Within r2SCAN, a neutral vacant Hf site (site 1 of 2) in Hf4ZrTiN6 (space group P3) (36 atoms per supercell) is found to have a density of states within about 0.4 eV of the Fermi level of 0.267 states/eV per atom. A Ta substitutional on Zr in ZrRu3C (space group Pm-3m) (site fraction 1/8) was studied in r2SCAN-L (remark: doubtful: it includes the strain energy of another functional's geometry), where its substitution energy equals 0.96 eV. Within PBEsol, a neutral C interstitial in Ba8Sr6Ir (space group R-3) (30 atoms per supercell) is found to have a density of states within about 0.4 eV of the Fermi level of 1.194 states/eV per atom. Within LDA, YbPt3 (space group Pm-3m) (remark: 4f levels left out) is found to have a calculated band gap of 0.00 eV. Within LDA, a (100) slab of Mn2Hg5 (space group P4/mbm) (14.6 Å thick layer) (remark: doubtful: it includes the strain energy of another functional's geometry) is found to have a surface energy of 1.62 J/m². Within rev-vdW-DF2, Ge2SeTe (space group P21/m) (remark: doubtful: the gap is so narrow that the bands may be inverted) is found to have an electron effective mass of 0.18 electron masses. Pd3In (space group Fmmm) was studied in PBEsol, where its elastic Debye temperature equals 291.3 K. A neutral Pb-on-Sn antisite in Mg2PbSnSe4 (space group Pmm2) (32-atom cell) was studied in HSE06, where its calculated widest gap near the Fermi level equals 1.261 eV and its calculated gap between filled and empty levels equals 1.261 eV. A Nb substitutional on Sb (3-fold site) in Sb2AsS2 (space group C2/m) (site fraction 1/12) was studied in rVV10, where its density of states within about 0.4 eV of the Fermi level equals 0.228 states/eV per atom. The (11-20) surface of MgCu2Se2 (space group R-3m) (11.7 Å film) was studied in PBEsol, where its ionization energy equals 4.77 eV. Within HSE06, an Ag substitutional on Hg (site 5 of 5) in Hg5SeTe4 (space group Cm) (site fraction 1/15) (remark: doubtful: it includes the strain energy of another functional's geometry) is found to have a substitution energy of 0.69 eV. A (110) film of Mg3Ir2Ag (about 11 Å thick (on the ordered crystal's own axes), with Au for the outermost Ag) was studied in LDA, where its work function equals 4.63 eV.